First-principles data

Task: estimate the rev-vdW-DF2 result for NO* + * → N* + O* on Si/Ti-terminated Ti$_5$Si$_3$(0001), with * a surface site (remark: the program warned about an electronic state).
Answer: N-O distance in the transition state (breaking bond) 1.68 Å, magnitude of the transition state's imaginary frequency (rigid slab) 519 cm-1, net Bader charge on the adsorbate in the transition state -1.69 e and zero-point correction to the forward barrier -0.04 eV